Computed values

- OH-terminated α-cristobalite SiO₂(101) with 4.9 single Si-OH groups per nm², band of the O-H stretch of OH bonded to Si (one mode per cell) at the reacting site after the step O-HfCl3* + H2 → O-HfHCl2* + HCl (earlier: HfCl4 binds at O-H and loses Cl as HCl), 1.6 nm² per periodic cell: HSE06-D3(BJ) (remark: not checked against measurements; the product may have lower forms) IR intensity per cell with the field normal to the surface 60 km/mol